baddeleyite-type HfO₂, O vacancy paired with H in an interstitial position, charge -2, spin 1/2, on the O site with 4 Hf at a mean 2.20 Å, about C1 symmetry, nucleus: Hf with 1 H at 1.96 Å and 6 O at 2.10 to 2.31 Å, 3.22 Å from the atom with the most spin by PBEsol on HSE06 geometries (remark: hardly checked against measurements for such a metal; the orbital term is left out, and may be large; the isotropic part lacks core polarization) → ¹⁷⁷Hf isotropic hyperfine parameter a_iso 9.93 MHz, ¹⁷⁷Hf dipolar HFC A_dip (A∥ = A_iso + 2A_dip) 5.10 MHz